* hydroxylated α-Al2O3(0001) (15.3 bridging OH/nm²), band of the O-H stretch of hydrogen-bonded OH bonded to two Al (2 modes per cell) at the reacting site before the step O-H* + (O)2MoF4* → (O)3MoF3* + HF (earlier: MoF6 binds at O-H and loses F as HF, then the grafted group loses F as HF to another O-H), A_cell = 1.4 nm²: rev-vdW-DF2 average length of the stretching bonds 0.980 angstrom
* a-In-Ga-O (cation ratio In:Ga = 2:1), In atom (neighbours O at 2.06, 2.08, 2.08, 2.13 and 2.26 Å; nearest metal In at 3.10 Å; 2.07 Å from the defect) at an O vacancy (charge +2; the missing O was bonded to 2 In and 2 Ga; nearest metals In at 2.1 Å, Ga at 2.2 Å, In at 2.2 Å, Ga at 2.5 Å and Ga at 3.7 Å): HSE06 on r²SCAN geometries (remark: such values missed their lab check, which had only other elements; a learned potential made the glass) ¹¹⁵In NMR quadrupolar coupling parameter C_Q -169 MHz, quadrupolar asymmetry 0.86